DFT results

## bare Rh(111) slab, surface Rh atom (bonded to 9 Rh, and to 2 Si of the adsorbate; 0.2 Å above the adsorbate-free surface's top heavy atom) beside reacted Si2H6 (split into H2Si2 (on Rh) and 4 × H (on Rh)), coverage = 1.01/nm2
r2SCAN on r2SCAN+rVV10 geometries results
remark: other products may be lower
initial-state Bader charge of Rh (no core hole): -0.61 e
net Bader charge of the core-ionized rhodium atom, core-hole charge included: -0.58 e